Computed values

Sn-O bond breaking by acid hydrolysis (H3O⁺, aqueous) in the Sn(OH)3-OSn(OH)3 cluster model of SnO2, 2 further explicit waters, etchant at 1 mol/L, hydrolysis; LC-ωPBE-D3(BJ)/SMD//B3LYP-D4 (remark: this method missed its lab check; in ωB97M-V/SMD it lies below a neighboring minimum, so is no barrier from that side; includes the metal's uptake of water; the metal may hold too few waters; forms with a further bridge, which can be much lower, were left out); activation free energy ΔG‡ for breaking the Sn-O bond at 25 °C (referenced to infinitely separated reactants): -33.7 kJ mol⁻¹
cobalt interstitial in amorphous Ge2As3Se5, mean over cells' lowest sites; PBEsol on r2SCAN geometries (remark: not checked against measurements; a learned potential made the glass; the guest binds to a flaw of the glass in some cells); charge-state transition level (+/2+) referenced to the VBM: 0.23 eV; charge-state transition level (0/+) referenced to the VBM: 0.31 eV; charge-state transition level (-/0) referenced to the VBM: 0.93 eV
a-InGaZnO (In:Ga:Zn = 3:2:1), In atom (bonded to 6 O; 2.88 Å from the defect) at interstitial H (charge -1; as a hydroxyl; nearest metals Ga at 2.5 Å, In at 2.7 Å, In at 2.9 Å, In at 2.9 Å and In at 3.0 Å); r2SCAN meta-GGA (remark: not checked against measurements; a learned potential made the glass; it may ionize in a larger cell; metals trap two of the electrons, and in HSE06 such forms are almost never as stable as charge +1; includes a lasting rearrangement of the glass; without the cell's charged background, about 0.2 eV higher per unit of positive charge; with the core hole its sign may differ); initial-state chemical shift of the In 1s binding energy from its mean in the defect-free film: 0.18 eV; change in the atom's initial-state In 1s binding energy on introducing the defect: -0.14 eV
hydroxyl-covered (0001) face of alpha-Al2O3 bearing 15.3 bridged OH groups per square nanometre, C atom (in CH2Al; bonded to 2 H and Al) of the adsorbed product of the step O-AlMe2* → O-Al(CH2)* + CH4 (earlier: AlMe3 monomer binds at O-H and loses Me as CH4), coverage 0.73 per nm²; HSE06 ΔSCF on r2SCAN+rVV10 geometries (remark: not checked against measurements; the product may have lower forms); C 1s binding energy shift relative to C bonded to 3 H and Al in gas-phase trimethylaluminum: -4.85 eV
α-AlF3(01-12) with one added AlF3 unit, reaction Al* + 3 F* + en(g) → AlF3(en)(g) (en = ethylenediamine) at the added Al atom (originally bonded to 5 F), 1.92 nm² cell; HSE06-D3(BJ)//r2SCAN+rVV10 (remark: not checked against measurements); overall reaction energy per atom removed: 1.10 eV
interstitial hydrogen in amorphous tin zinc oxide (Sn:Zn = 1:2), 154-atom sample no. 1; HSE06 (relaxed in HSE06) + transition-state theory with r2SCAN prefactors (remark: a learned potential made the glass; the activation energy is too high, to judge by measurements on In-Ga-Zn oxides); effective activation energy of defect diffusion, charge state +1, 100 to 400 °C: 1.15 eV; log10 of the Arrhenius prefactor of the diffusivity in cm²/s for charge +1 between 100 and 400 °C: -2.9
surface reaction CH3CH2OH* → CH3CH2O* + H* over Ir(111) at a Me-amd coverage of 2.5 per nm², 1.61 nm² cell, Me-amd: N,N'-dimethylacetamidinate; RPBE//rev-vdW-DF2 (remark: not checked against measurements); ΔE of reaction with adsorbates at infinite separation: 0.51 eV
MgZnO2 (Pmc21) with Ge replacing 6.25% of the Mg atoms, i.e. 1.3×10²¹ Ge atoms per cm³, ordered alloy, periodic array of neutral dopants, at the undoped r2SCAN lattice, no spin-orbit coupling; HSE06 on r2SCAN geometries (remark: not checked against measurements; the valence band edge is ill-defined); calculated mean energy of the second-lowest impurity band in the gap above the valence band edge: 1.87 eV; calculated E_min − E_VBM of the second-lowest impurity band in the gap: 1.73 eV; calculated upper edge of the second-lowest in-gap impurity band relative to the VBM: 1.90 eV; band filling of the second-lowest impurity band inside the gap: 100 %; Ge-projected weight of the second-lowest impurity band within the bandgap: 34 %; share on Ge's neighbours of the second-lowest impurity band in the gap: 51 %
alpha-gallium mononitride, B_Ga–Ca_Ga, charge 0, spin 1/2, about Cs symmetry, nucleus: Ga with 4 N at 1.95 Å, 3.46 Å from the atom with the most spin; HSE06 hybrid DFT; ⁶⁹Ga quadrupole coupling constant: 1.30 MHz; quadrupolar asymmetry parameter η_Q: 0.23; Voronoi atomic spin population ρ: -0.002 electrons; N_s↑ − N_s↓ in the atom's PAW sphere: -0.001 electrons; p contribution to the site's PAW-sphere spin magnetisation: -0.001 electrons
cubic SrTiO3 (Pm-3m) with Cl on 4.17% of the O sites (2.1×10²¹ cm⁻³), periodic array of neutral dopants, at the undoped r2SCAN lattice, no spin-orbit coupling; LAK on r2SCAN geometries (remark: not checked against measurements; forms that distort the whole host were lower); E_V(doped) − E_V(undoped) with the host cores aligned: -0.069 eV; band-unfolding weight of the VBM state: 96 %; Cl contribution to the valence band maximum: 3.1 %; doping-induced conduction band edge shift (aligned at the host cores): 0.064 eV; Bloch character retained by the conduction band edge: 89 %; Cl character of the CBM: 1.0 %
amorphous Ga-Zn oxide (Ga:Zn = 1:1), O atom (bonded to 1 Ga and 3 Zn; 3.17 Å from the defect) at interstitial H (charge -1; as a hydroxyl; nearest metals Zn at 2.2 Å, Zn at 2.3 Å, Zn at 2.4 Å, Zn at 2.5 Å and Zn at 2.8 Å); r2SCAN meta-GGA (remark: not checked against measurements; a learned potential made the glass; metals trap two of the electrons; includes a lasting rearrangement of the glass; without the cell's charged background, about 0.2 eV higher per unit of positive charge; with the core hole its sign may differ); initial-state chemical shift of the O 1s binding energy from its mean in the defect-free film: -0.17 eV; change in the atom's initial-state O 1s binding energy on introducing the defect: -0.09 eV
tetragonal (P42/nmc) HfO2 with Lu on 6.25% of the cation sites and compensating vacancies on 1.56% of the O sites, clamped to the polar phase's (111) plane at -2% biaxial strain, in its own lowest orientation, one quasi-random Hf30Lu2O63 cell; r2SCAN+rVV10 (remark: not checked against measurements; the tetragonal cell is distorted, and is tetragonal only on average); pseudocubic short-axis length: 5.062 Å; second-longest pseudocubic lattice parameter: 5.075 Å; longest pseudocubic lattice parameter: 5.196 Å
Ge(100)-(2×1):H (one H on each dimer atom) with 1.6 H per nm² replaced by Br, 1.28 nm² cell; HSE06//r2SCAN+rVV10 (remark: r2SCAN+rVV10 missed its lab check on level shifts); ΔE_vac vs. the unmodified surface (referenced to the potential deep in the slab): 0.58 eV
gaseous Mg(OH)(dmap), name: (1-dimethylamino-2-propoxo)(hydroxo)magnesium; B2GP-PLYP-D3(BJ)//ωB97X-D3(BJ) (remark: not checked against measurements; the ion is at best metastable; a dipole-bound anion wouldn't show in this basis); AEA: -0.16 eV
a-InGaZnO (In:Ga:Zn = 2:1:2), O atom (of those within 4 Å) whose 1s level changes most at an O vacancy (charge +2); LAK ΔSCF on r2SCAN geometries (remark: not checked against measurements; a learned potential made the glass; without the cell's charged background, about 0.2 eV higher per unit of positive charge; some sites include a lasting rearrangement of the glass); relative O 1s binding energy (O mean in the defect-free film set to zero), mean across the 3 sites with 3 In + 1 Zn coordination: 0.53 eV; O 1s core-level shift (CLS) averaged over the 4 sites with 1 In, 1 Ga and 1 Zn as bonded neighbours, referenced to the mean O binding energy in the defect-free film: 0.83 eV
bare ruthenium (0001) substrate, band of the symmetric Ru-N stretch of N bonded to two C and two Ru (mixed with the motion of the slab's own bonds; one mode per cell) at the reacting site before the step NMe2* + H* → HNMe2 (earlier: HNMe2 dissociates at a bond to H), 1.0 nm² cell; DFT (PBEsol) (remark: not checked against measurements); infrared band strength per cell for out-of-plane polarisation: 1.5 km/mol